DFT results

## Ni solute at the Σ13 (31$\bar{4}$0)/[0001] symmetrical tilt grain boundary of hcp Ru, substituting for Ru 0.9 Å from the boundary plane, one solute atom per 0.83 nm²
r2SCAN meta-GGA results
remark: this method missed its lab check
impurity segregation energy with respect to the substitutional position in bulk Ru (negative = attractive): -0.27 eV